DFT results

Task: estimate the PET-OMat-S (machine-learned potential) result for PdIrSi in F-43m.
Answer: E_f -0.61 eV per atom